DFT results

1. wurtzite GaN with Y on 8.33% of the cation sites, stress-free, one quasi-random Ga44Y4N48 cell: r2SCAN+rVV10 effective coordination number of Ga 4.0, mean bond distance of Ga to its bonded neighbours 1.952 Å, effective coordination number of Y 4.0, mean bond distance of Y to its bonded neighbours 2.200 Å, effective coordination number of N 3.9, mean bond distance of N to its bonded neighbours 1.961 Å